- BaGdPd₂P₂ (P6₃/mmc): r²SCAN, with independent particles film's extinction coefficient k at 193 nm 1.50, film's refractive index n at 193 nm 1.68, thickness for an optical density of 3 at 193 nm 72 nm